Computed values

Formula & System & Theory & Remark & Result \\
\hline
monoclinic (P21/c) ZrO2 & clamped to the polar phase's (111) plane at +2% biaxial strain, in its own lowest orientation & r2SCAN & not checked against measurements & energy relative to the polar Pca21 film -16.3 meV per formula unit \\
aqueous cleavage of the Si-O bond of SiF3-OAs(OH)2 (a cluster model of arsenic-doped oxide) by HF with H3O⁺ & 3 further explicit waters, etchant at 1 mol/L, its parts already together, associative path & ωB97M-V/SMD//B3LYP-D4 & this method missed its lab check & gas-phase electronic part of the Gibbs energy barrier at 25 °C -41.5 kJ/mol; continuum solvation part of the Gibbs energy barrier at 25 °C 3.0 kJ/mol; zero-point part of the Gibbs energy barrier at 25 °C 13.0 kJ/mol; thermal enthalpy part of the Gibbs energy barrier at 25 °C -2.1 kJ/mol; entropic (-TΔS) part of the Gibbs energy barrier at 25 °C 60.8 kJ/mol \\
the aqueous cleavage of the Ga-P bond of Ga(OH)2(H2O)-PH2 (a cluster model of GaP) by water & no further explicit waters, etchant at 1 mol/L, hydrolysis & r2SCAN-D4/SMD//B3LYP-D4 & this method missed its lab check; in ωB97M-V/SMD it lies below a neighboring minimum, so is no barrier from that side; includes the metal's uptake of water; the metal may hold too few waters & Gibbs energy of the second transition state relative to the separated reactants (Ga-P breaks, 25 °C) 10.9 kJ/mol \\
metathesis reaction Hf(CH$_{3}$O)$_{4}$ + BH$_{3}$ → HfH(CH$_{3}$O)$_{3}$ + BH$_{2}$OCH$_{3}$ in the gas phase & - & r2SCAN-D4//ωB97X-D3(BJ) & not checked against measurements & reaction enthalpy at 298 K 4.5 kJ/mol \\